{"formula": "hcp yttrium", "sg": "P63/mmc, No. 194", "xc": "DFT-PBEsol", "average DOS within approximately ±0.2 eV of the Fermi level [states/eV per atom]": 1.944}
{"formula": "MgSc2V2Cd", "sg": "Cmmm", "case": "+2.4% biaxial strain in the (001) plane", "xc": "DFT-PBE", "remark": "doubtful", "average DOS within approximately ±0.2 eV of the Fermi level [states/eV per atom]": 0.635}
{"formula": "Zr2N", "sg": "P42/mnm, No. 136", "case": "uniaxial strain ∥ [001]: +3.6%", "xc": "SCAN", "average DOS within approximately ±0.2 eV of the Fermi level [states/eV per atom]": 0.484}
{"formula": "TaWS2Se2", "case": "sheet", "xc": "DFT-PBE", "average DOS within approximately ±0.2 eV of the Fermi level [states/eV per atom]": 0.424}
{"formula": "Mg2Al5", "sg": "I4/mmm, No. 139", "xc": "DFT-PBE", "average DOS within approximately ±0.2 eV of the Fermi level [states/eV per atom]": 0.380}
{"formula": "CaTa2Pb2", "sg": "P4/nmm", "xc": "revPBE", "average DOS within approximately ±0.2 eV of the Fermi level [states/eV per atom]": 1.369}
{"formula": "hafnium disilicide (HfSi2)", "sg": "Fm-3m, No. 225", "xc": "DFT (r2SCAN)", "average DOS within approximately ±0.2 eV of the Fermi level [states/eV per atom]": 0.739, "mean Fermi velocity ⟨v_F⟩ [10⁵ m/s]": 5.457, "total-energy difference E − E_Cmcm [meV/atom]": 851.9}
{"formula": "TaNiAl2", "sg": "I4/mmm", "xc": "DFT (r2SCAN)", "average DOS within approximately ±0.2 eV of the Fermi level [states/eV per atom]": 0.823, "mean Fermi velocity ⟨v_F⟩ [10⁵ m/s]": 2.690}
{"formula": "B1 scandium antimonide", "xc": "rSCAN", "average DOS within approximately ±0.2 eV of the Fermi level [states/eV per atom]": 0.147}
{"formula": "copper(II) iodide (CuI2)", "case": "nanosheet", "xc": "DFT-PBE", "average DOS within approximately ±0.2 eV of the Fermi level [states/eV per atom]": 1.270}
{"formula": "TiNbCo4", "sg": "F-43m", "xc": "LAK", "average DOS within approximately ±0.2 eV of the Fermi level [states/eV per atom]": 1.411}
{"formula": "ZrRuN2", "sg": "P-3m1, No. 164", "xc": "DFT-PBE", "average DOS within approximately ±0.2 eV of the Fermi level [states/eV per atom]": 0.703}
{"formula": "TaMo2WAs6", "sg": "Cm, No. 8", "case": "uniaxial strain ∥ [010]: +3%", "xc": "DFT-PBEsol", "average DOS within approximately ±0.2 eV of the Fermi level [states/eV per atom]": 0.411, "elastic strain energy [meV/atom]": 5.861, "longitudinal stress in uniaxial tension (+) or compression (−) [GPa]": 4.049}
{"formula": "TaWCSi", "sg": "R3m", "xc": "DFT-PBEsol", "average DOS within approximately ±0.2 eV of the Fermi level [states/eV per atom]": 0.722}
{"formula": "TiTaAl6", "sg": "C2/m, No. 12", "xc": "optB88-vdW", "average DOS within approximately ±0.2 eV of the Fermi level [states/eV per atom]": 0.314}
{"formula": "TiCo2Ni", "sg": "P4/mmm, No. 123", "case": "lattice parameters set to FeCo2Ni values", "xc": "DFT (LDA)", "average DOS within approximately ±0.2 eV of the Fermi level [states/eV per atom]": 1.151, "mean Fermi velocity ⟨v_F⟩ [10⁵ m/s]": 2.299, "spin polarization near the Fermi level [%]": 0.85, "largest single-site spin moment (m_max) [μ_B]": 0.288}
{"formula": "HfNbGe2", "sg": "R-3m, No. 166", "xc": "DFT-PBE", "average DOS within approximately ±0.2 eV of the Fermi level [states/eV per atom]": 0.579, "mean Fermi velocity ⟨v_F⟩ [10⁵ m/s]": 3.916, "free-carrier plasma energy averaged over all directions [eV]": 3.843, "ω_p (basal plane) [eV]": 4.010, "ω_p ∥ c [eV]": 3.486, "ρ_0λ averaged over transport directions [10⁻¹⁶ Ω m²]": 15.18}
{"formula": "Zr2PbO3", "sg": "P-6m2, No. 187", "case": "at p = 9 GPa", "xc": "DFT-PBE", "average DOS within approximately ±0.2 eV of the Fermi level [states/eV per atom]": 0.461}
{"formula": "Ag6AlBi", "sg": "Pmm2, No. 25", "xc": "DFT-PBE", "average DOS within approximately ±0.2 eV of the Fermi level [states/eV per atom]": 0.292}
{"formula": "RuNiPt2", "sg": "P4/mmm, No. 123", "xc": "RPBE", "average DOS within approximately ±0.2 eV of the Fermi level [states/eV per atom]": 1.419, "mean Fermi velocity ⟨v_F⟩ [10⁵ m/s]": 2.511, "spin polarization near the Fermi level [%]": -28.28, "largest single-site spin moment (m_max) [μ_B]": 0.420}
{"formula": "TiTaAl2", "sg": "Pmmm", "case": "at 1.5 GPa", "xc": "WC", "average DOS within approximately ±0.2 eV of the Fermi level [states/eV per atom]": 0.643, "mean Fermi velocity ⟨v_F⟩ [10⁵ m/s]": 4.139}
{"formula": "HfPdSe4", "sg": "P2/m, No. 10", "case": "lattice parameters set to HfPdTe4 values", "xc": "rev-vdW-DF2", "average DOS within approximately ±0.2 eV of the Fermi level [states/eV per atom]": 0.257}
{"formula": "PtPdSi", "sg": "F-43m, No. 216", "case": "uniaxial strain ∥ [001]: -1.5%", "xc": "DFT-PBE", "remark": "doubtful", "average DOS within approximately ±0.2 eV of the Fermi level [states/eV per atom]": 1.179, "mean Fermi velocity ⟨v_F⟩ [10⁵ m/s]": 3.356, "elastic strain energy [meV/atom]": 2.190, "longitudinal stress in uniaxial tension (+) or compression (−) [GPa]": 22.23}
{"formula": "AuTlSe2", "sg": "I-4m2, No. 119", "case": "-0.5% (001) biaxial strain", "xc": "LAK", "average DOS within approximately ±0.2 eV of the Fermi level [states/eV per atom]": 0.709, "mean Fermi velocity ⟨v_F⟩ [10⁵ m/s]": 3.889}